Computed values

formula	space group	functional	average nearest-neighbor distance at the 6-coordinate Ti site [Å]
TiO₂(B)	C2/m	r2SCAN meta-GGA	1.979
AgTiS₂	C2/m	DFT (PBEsol)	2.407
HfTiO₄	Pc	DFT (PBEsol)	1.981
Ti₄SSe₇	Pm	PBE+D3(BJ)	2.544
Ti₃SiO₈	C2/m	DFT (PBEsol)	1.951
TiSnS4	P2/m	r²SCAN+rVV10	2.458
H₂CdTiO₄	Pm	DFT (PBEsol)	1.999
Ti4SSe6Te	Pm	PBE+D3(BJ)	2.572
TiSiO₄	P2₁/c	r2SCAN meta-GGA	1.946
K₂TiCl₆	P2₁/c	r2SCAN meta-GGA	2.350
TiZrTaNbS₈	P2/m	PBE+D3(BJ)	2.437
Ti₄SSeTe₆	Pm	rev-vdW-DF2	2.721
Ta2Ti3CN4	Cm	DFT (PBEsol)	2.174
HfTiC2	Cm	r2SCAN meta-GGA	2.232
RuPdTi₂Ge₄	Pm	DFT (PBEsol)	2.620
TiMoS4	Pm	PBE+D3(BJ)	2.418
VTiSSe₃	Pm	PBE+D3(BJ)	2.505
Li2TiO3	C2/c	DFT (PBE)	1.983
TiNb7N8	P2/m	DFT (PBEsol)	2.120
WTi₃S₃Se₅	Pm	PBE+D3(BJ)	2.499
Ti₄SSe₅Te₂	Pm	PBE+D3(BJ)	2.599
Ge3TiO8	P2/m	DFT (PBEsol)	1.946
TiSSe	C2/m	PBE+D3(BJ)	2.475
TiSi3O8	C2/m	r2SCAN meta-GGA	1.928